First-principles data

| Crystal | Symmetry | Method | Lowest ω_opt(Γ) (< 0 if imaginary) [cm^-1] |
|---|---|---|---|
| CoNi2CuSn4 | P3m1 | PET-OMat-S (machine-learned potential) | 73.23 |
| C24H18N6 | P-1 | r2SCAN+D3(BJ) | 35.79 |
| rhombohedral Co3Sn4 | R-3m | DFT (PBEsol) | 79.45 |
| orthorhombic Na2UO4 | Cmmm | DFT (PBEsol) | 69.20 |
| monoclinic Mn5Co2Ni5 | C2/m | PET-OMat-S (machine-learned potential) | 143.4 |
| monoclinic Ir4Rh2NiAl7 | C2/m | PET-OMat-S (machine-learned potential) | 95.89 |
| Al3InP4S12Se4 | P1 | SevenNet-0+D3(BJ) (machine-learned potential) | 47.32 |
| orthorhombic RbTl3I4 | Cmmm | AM05 | 16.97 |